Crystal & Symmetry & Theory & Formation energy [eV per atom] \\
\hline
orthorhombic intermetallic Y$_2$Ni$_2$In & Cmmm & DFT-PBEsol & -0.55 \\